DFT results

## 20 µm of 2H-GaN, doped to 2.8e16 cm⁻³
VASP (PBE) results
V_BD: 450 V
log10(J_tunnel) at V_BR: -0.866 A/cm²
electron drift speed at breakdown: 1.03 10⁷ cm/s

## 1 µm layer of doped (1 × 10¹⁵/cm³) Al3GaAs4
diode avalanche simulation with ionisation coefficients from HSE06-matched PBE bands and PBE phonons results
V_BD: 42.9 V